beta-Ga2O3 in C2/m, Al on Ga's site next to Be on Ga's site, charge 0, spin 1/2, on the Ga site with 4 O at a mean 1.84 Å and the Ga site with 6 O at a mean 2.00 Å, about C1 symmetry, nucleus: O with 1 Be at 1.60 Å and 2 Ga at 1.83 to 1.94 Å, 2.7 Å from the atom with the most spin, the lower in isotropic coupling's size of 2 such by PBEsol on HSE06 geometries → isotropic ¹⁷O hyperfine coupling a -3.77 MHz, axial ¹⁷O hyperfine coupling b (A∥ = a + 2b) -11.4 MHz, quadrupole coupling eQVzz/h of ¹⁷O 4.58 MHz, net spin on the atom (in its Voronoi cell) 0.072 electrons
m-ZrO₂, Tc at the Zr position, charge -1, spin 1, about C1 symmetry, nucleus: O with 3 Zr at 2.09 to 2.16 Å, 2.71 Å from the atom with the most spin by r2SCAN on HSE06 geometries (remark: in a test radical the isotropic part was over 25% off the all-electron value) → isotropic ¹⁷O hyperfine coupling a -14.6 MHz, axial ¹⁷O hyperfine coupling b (A∥ = a + 2b) -2.81 MHz
monoclinic HfO2 in P21/c, Ti on Hf's site next to interstitial O, charge +1, spin 1/2, about C1 symmetry, nucleus: O with 2 Hf at 2.05 to 2.07 Å and 1 Ti at 2.08 Å, 3.19 Å from the atom with the most spin by PBEsol on HSE06 geometries → isotropic ¹⁷O hyperfine coupling a -3.63 MHz, axial ¹⁷O hyperfine coupling b (A∥ = a + 2b) -3.23 MHz, net spin on the atom (in its Voronoi cell) 0.019 electrons
alpha-Al₂O₃, vacant Al site next to Ga at the Al position, charge 0, spin 3/2, about C1 symmetry, nucleus: O with 3 Al at 1.85 to 2.06 Å and 1 Ga at 2.05 Å, 2.34 Å from the atom with the most spin by r2SCAN on HSE06 geometries (remark: a state with opposed spins is lower; the ground state is unsure; in a test radical the isotropic part was over 25% off the all-electron value) → isotropic ¹⁷O hyperfine coupling a -11.9 MHz, axial ¹⁷O hyperfine coupling b (A∥ = a + 2b) -8.30 MHz
alpha-quartz SiO₂ in P3₂21, S at the O position next to Al at the Si position, charge +2, spin 1/2, about C1 symmetry, nucleus: O with 2 Si at 1.62 to 1.63 Å, 2.85 Å from the atom with the most spin by r2SCAN on HSE06 geometries (remark: in a test radical the isotropic part was over 25% off the all-electron value) → isotropic ¹⁷O hyperfine coupling a -15.1 MHz, axial ¹⁷O hyperfine coupling b (A∥ = a + 2b) -5.10 MHz